Calculated properties

shorted Hf$_{0.5}$Zr$_{0.5}$O$_{2}$-based FeCAP (Pca21 phase, (111) orientation) with Pt(111) electrodes, 6 cation planes thick, ordered alloy, fcc Pt strained to fit the film, abrupt single-domain model, polarization counted from cubic fluorite, with W in place of all the outermost cations and 1 O added for each outermost cation at its top interface, polarized away from the top interface by r2SCAN+rVV10 (remark: not checked against measurements; the film became distorted at an interface) => mean out-of-plane polar cation-anion offset in the bulk 0.17 Å
wurtzite Al$_{0.67}$Sc$_{0.33}$N(0001) thin-film capacitor with its top and bottom Mo(110) electrodes shorted together, 8 cation planes thick, ordered alloy with zigzag chains of the rarer cation, bcc Mo strained to fit the film, abrupt single-domain model, with Al in place of the metal of the electrode's first plane at its top interface, polarized away from the top interface by r2SCAN+rVV10 (remark: not checked against measurements) => mean out-of-plane polar cation-anion offset in the bulk 0.50 Å
a shorted capacitor of polar (Pca21) Hf0.5Zr0.5O2 (001) between Si-ended CoSi2(001) electrodes, 8 cation planes thick, ordered alloy, fluorite-type CoSi2 strained to fit the film, abrupt single-domain model, polarization counted from cubic fluorite, with 1/2 O removed and 1/2 N added for each outermost cation at its top interface, polarized toward the top interface by r2SCAN+rVV10 (remark: not checked against measurements) => mean out-of-plane polar cation-anion offset in the bulk 0.29 Å
wurtzite Zn$_{0.67}$Mg$_{0.33}$O(0001) thin-film capacitor with its top and bottom Ta(110) electrodes shorted together, 8 cation planes thick, ordered alloy with zigzag chains of the minority cation, bcc Ta strained to the film, single domain by r2SCAN+rVV10 (remark: not checked against measurements) => mean out-of-plane polar cation-anion offset in the bulk 0.61 Å